transition-state theory on HSE06-D3(BJ)//r2SCAN+rVV10 run on Si(110), with one F on each top Si atom, etch step (*Si)(*SiF)2SiF + MeOH(g) → (*Si)(*SiF)2Si(OCH3) + HF(g) (MeOH replacing F), 1.25 nm² cell (remark: r2SCAN+rVV10 missed its lab check on barriers) finished: log10 of the elementary-step rate per free surface site in s⁻¹ from the gas at p = 1 Torr and T = 25 °C = -12.2, log10 of the elementary-step rate per free surface site in s⁻¹ from the gas at p = 1 Torr and T = 250 °C = -6.5, log10 of the elementary-step rate per free surface site in s⁻¹ from the gas at p = 1 Torr and T = 600 °C = -3.3, log base 10 of the per-second reaction rate constant of the adsorbed species at 25 °C = -7.5, log base 10 of the per-second reaction rate constant of the adsorbed species at 250 °C = 0.9, log base 10 of the per-second reaction rate constant of the adsorbed species at 600 °C = 5.4